Computed values

ZnSn<sub>2</sub> [Fm-3m, No. 225] by optB88-vdW (remark: doubtful: the k-mesh, or the interpolation on it, may be too coarse) => density of states within about 0.2 eV of the Fermi energy 0.208 states/eV per atom, average Fermi velocity 6.181 10⁵ m/s
SiO2 [P21/c], -0.8% biaxial strain in the (001) plane by HISS => calculated electronic band gap 8.62 eV; vs lab value: unstrained SiO2 (phase not stated): band gap 9.0 eV (300 K)
cobalt monoaluminide (CoAl) [P2<sub>1</sub>3, No. 198] by HSE06 => average volume per atom 11.7 A^3/atom
Mg<sub>2</sub>ScWO<sub>6</sub> [C2/m, No. 12] by HSE06 => calculated electronic band gap 0.00 eV
YAg<sub>2</sub>GaS<sub>4</sub> [I-4, No. 82] by PBEsol => average volume per atom 23.2 A^3/atom
Sc<sub>2</sub>S [P4/nmm, No. 129] by r²SCAN => lattice constant a 3.662 Å, length of lattice vector c 9.176 Å, crystallographic density D<sub>x</sub> 3.292 g/cm3, mean distance to the closest neighbouring atom 2.546 Å
HfCo<sub>2</sub>Au [P4/mmm, No. 123] by PBEsol => density of states within about 0.4 eV of the Fermi energy 0.694 states/eV per atom, spin polarization near the Fermi level -57.51 %, largest single-site spin moment (m<sub>max</sub>) 0.534 Bohr magnetons
tin ditelluride (SnTe<sub>2</sub>) [R-3m, No. 166] by LDA => average volume per atom 30.1 A^3/atom